DFT results

When a shorted capacitor of wurtzite Al0.67Sc0.33N (0001) on Pt(111) and under Al(111) (8 cation planes thick, ordered alloy with zigzag chains of the rarer cation, fcc Pt and fcc Al strained to fit the film, abrupt single-domain model) is calculated with RPBE on r2SCAN+rVV10 geometries (remark: not checked against measurements; an electrode reconstructed; such voltages were far off in lab checks, mostly with the wrong sign), the built-in voltage Vbi (top minus bottom electron barrier, D = 0) is -0.85 V.
We ran r2SCAN+rVV10 on a short-circuited SrRuO3/PbTiO3/SrRuO3 (001) capacitor with a tetragonal P4mm film and SrO-terminated electrodes (17 cation planes thick, ending in TiO2, cubic perovskite SrRuO3 strained to fit the film, abrupt single-domain model, with Zr in place of all the outermost cations at its top interface) (remark: not checked against measurements; sensitive to spin; a band edge is near the Fermi level in r2SCAN+rVV10, so carriers may spill into the film; carriers spilled into the film in r2SCAN+rVV10, so barriers and fields reflect a pinned band edge, not the interface; such voltages were far off in lab checks, mostly with the wrong sign) and found that its built-in voltage Vbi (top minus bottom electron barrier, D = 0) is -0.14 V.
When the short-circuited Mo(110)/Pca2_1-Hf0.5Zr0.5O2(001)/Mo(110) heterostructure (8 cation planes thick, ordered alloy, bcc Mo strained to fit the film, abrupt single-domain model, polarization counted from cubic fluorite, with Al in place of all the outermost cations and 1/2 O removed for each outermost cation at its top interface) is calculated with TASK on r2SCAN+rVV10 geometries (remark: not checked against measurements; such voltages were far off in lab checks, mostly with the wrong sign), the built-in voltage Vbi (top minus bottom electron barrier, D = 0) is 0.39 V.
When the short-circuited Ru(0001)/Pca2_1-Hf0.5Zr0.5O2(111)/Ru(0001) heterostructure (6 cation planes thick, ordered alloy, hcp Ru strained to fit the film, abrupt single-domain model, polarization counted from cubic fluorite, with 1/2 F added for each outermost cation at its top interface) is calculated with TASK on r2SCAN+rVV10 geometries (remark: not checked against measurements; such voltages were far off in lab checks, mostly with the wrong sign), the built-in voltage Vbi (top minus bottom electron barrier, D = 0) is -0.06 V.